Simulation summary

| Formula | Symmetry | Theory | Remark | Mixing enthalpy with respect to Cm Cd3STe2 and Cm Cd3SeTe2 [meV per atom] |
|---|---|---|---|---|
| Cd6SeSTe4 | Cm, #8 | DFT-LDA | doubtful: it includes the strain energy of another functional's geometry | 0.027 |